Simulation summary

A neutral S interstitial in Mn2Cr3AlS8 in R-3m (28-atom cell) was studied in DFT-r2SCAN, where its largest shift of a host atom equals 1.201 Å.
Neutral interstitial oxygen (O_i) in ordered Hf0.875Ti0.125C in P4/mmm, #123 (32 atoms/cell) was studied in DFT-r2SCAN, where its largest shift of a host atom equals 0.312 Å.
Within DFT-r2SCAN, a neutral La vacancy (site 1 of 3) in La7Bi2SbN2 in I4/mmm (24-atom cell) is found to have a largest shift of a host atom of 0.216 Å.
Within DFT-r2SCAN, the neutral lead self-interstitial (Pb_i) in Pt5PbSi in P4/mmm, #123 (28 atoms/cell) is found to have a largest shift of a host atom of 2.711 Å.